1. Si(111):Cl (1 Cl on each outermost Si), recoil ejection of SiCl from the surface, whole SiCl group kicked along the outward surface normal, 3 Si–Si bonds to the surface, group's Si atom 2.06 Å below the topmost atom, 1.15 nm² cell, 0 K: r2SCAN meta-GGA (remark: Bader's method divides the host's own bonds unreliably) Bader charge of the kicked Si (before the kick) 0.76 e, mean Bader charge of the Si bonded to it (before the kick) 0.01 e